Computed values

crystal & system & functional & remark & result \\
\hline
amorphous SiO2 with 4.1 OH per nm² & C atom (in C4H10Al; bonded to 2 H, C and Al; one of 2 alike) of reacted AlEt3 (split into C4H10Al (on O) and C2H5 (on Si)), coverage 0.69 per nm² & HSE06 ΔSCF on r2SCAN+rVV10 geometries & its lab check passed, but had no case like this; one small patch, and a learned potential made the glass; the surface is metastable, as it has a lower form; other products may be lower & core-level C 1s binding energy (from the vacuum level of the adsorbate-free surface, calibrated to one measured line) 289.33 eV \\
am-HfO$_{2}$ with a surface OH concentration of 6.7 per nm² & C atom (bonded to 2 H and 2 C; one of 2 alike) of intact adsorbed butanal, surface concentration Γ = 0.84 nm⁻² & PBEsol ΔSCF on r2SCAN+rVV10 geometries & its lab check passed, but had no case like this; one small patch, and a learned potential made the glass; a bond of the surface opens & core-level C 1s binding energy (from the vacuum level of the adsorbate-free surface, calibrated to one measured line) 289.43 eV \\
clean (110) surface of molybdenum & C atom (bonded to 2 H, N and C; one of 3 alike) of intact adsorbed NEt3, surface concentration Γ = 0.89 nm⁻² & RPBE ΔSCF on r2SCAN+rVV10 geometries & its lab check passed, but had no case like this & core-level C 1s binding energy (from the Fermi level, calibrated to one measured line) 285.78 eV \\
clean (110) surface of tungsten & C atom (in C4F3; bonded to F and 2 C, and to W of the surface) of reacted hexafluorobutadiene (split into 3 × F (on W) and C4F3 (on W)), surface concentration Γ = 0.88 nm⁻² & r2SCAN ΔSCF on r2SCAN+rVV10 geometries & its lab check passed, but had no case like this; other products may be lower & core-level C 1s binding energy (from the Fermi level, calibrated to one measured line) 286.23 eV \\
RuAl(110) (clean surface) & C atom (bonded to 3 H and N; one of 4 alike) of intact adsorbed SiMe2(NMe2)2, surface concentration Γ = 1.00 nm⁻² & PBEsol ΔSCF on r2SCAN+rVV10 geometries & its lab check passed, but had no case like this; the hole is probably overscreened in this small cell & core-level C 1s binding energy (from the Fermi level, calibrated to one measured line) 285.82 eV \\
amorphous Al$_{2}$O$_{3}$ with 7.2 F atoms/nm² & C atom (bonded to 3 H, and to Al of the surface) of intact adsorbed AlMe3, surface concentration Γ = 0.90 nm⁻² & PBEsol ΔSCF on r2SCAN+rVV10 geometries & its lab check passed, but had no case like this; one small patch, and a learned potential made the glass; the surface is metastable, as it has a lower form; partly dissociated, with a bond stretched by over 18%; at best metastable, as a reacted form is lower; a bond of the surface opens & core-level C 1s binding energy (from the vacuum level of the adsorbate-free surface, calibrated to one measured line) 290.56 eV \\
Ru(0001)-(1×1)-H with H in all fcc hollows & C atom (bonded to 2 H and 2 C; one of 2 alike) of intact adsorbed 3-hexyne, surface concentration Γ = 0.99 nm⁻² & r2SCAN ΔSCF on r2SCAN+rVV10 geometries & its lab check passed, but had no case like this; at best metastable, as a reacted form is lower; a bond of the surface opens & core-level C 1s binding energy (from the Fermi level, calibrated to one measured line) 284.49 eV \\
Si(100)-(2×1):H with H–Si–Si–H dimers & C atom (in C8H11O2Si; bonded to H and 2 C; one of 5 alike) of the adsorbed product of the step Si-H* + SiPh(OMe)3 → Si-SiPh(OMe)2* + MeOH, surface concentration Γ = 0.85 nm⁻² & PBEsol ΔSCF on r2SCAN+rVV10 geometries & its lab check passed, but had no case like this; the product may have lower forms; less sure, as electrons probably drifted into a level that the hole pulls down & core-level C 1s binding energy (from the vacuum level of the adsorbate-free surface, calibrated to one measured line) 289.31 eV \\
clean C54-TiSi$_{2}$(001) & C atom (bonded to 2 F and C) of intact adsorbed hexafluorobutadiene, surface concentration Γ = 0.64 nm⁻² & PBEsol ΔSCF on r2SCAN+rVV10 geometries & its lab check passed, but had no case like this; the thin slab distorts; the surface is metastable, as it has a lower form; at best metastable, as a reacted form is lower & core-level C 1s binding energy (from the Fermi level, calibrated to one measured line) 289.01 eV \\
Ir(111), with a quarter layer of O in fcc hollows (2×2) & C atom (bonded to H, 2 C and Ru; one of 7 alike) of intact adsorbed Ru(EtCp)2, coverage 0.98 per nm² & r2SCAN ΔSCF on r2SCAN+rVV10 geometries & its lab check passed, but had no case like this; partly dissociated, with a bond stretched by over 18%; the hole is probably overscreened in this small cell & core-level C 1s binding energy (from the Fermi level, calibrated to one measured line) 285.00 eV \\